* VNi2Ag (P4/mmm, No. 123): PBEsol volume 12.5 A^3/atom
* LaYCo (Immm), at 2 GPa: r²SCAN volume 24.9 A^3/atom
* NbWSi2C4 (P3m1): PBEsol volume 11.7 A^3/atom
* Cd2SnSiAs4 (I-4): LDA volume 25.2 A^3/atom
* ScO2 (C2/m, No. 12), uniaxial strain ∥ [100]: +1.5%: HSE06 volume 10.5 A^3/atom
* ZrPd2In (Fm-3m): PET-OMat-S (machine-learned potential) volume 18.2 A^3/atom
* In2Ga3N5 (Imm2, No. 44): PBEsol volume 12.9 A^3/atom
* LiHgBr3 (C2/m), -1% biaxial strain in the (001) plane: PBEsol+D3(BJ) volume 25.8 A^3/atom
* cubic perovskite SrFeO3 (Pm-3m): MS-B86bl volume 11.5 A^3/atom
* SrCaN4 (C2): WC volume 13.7 A^3/atom
* AuCuCoSn (P3m1, No. 156), at a pressure of 15 GPa: PBEsol volume 15.1 A^3/atom
* Sb3GaS3Se3 (R3, No. 146): PBEsol+D3(BJ) volume 24.2 A^3/atom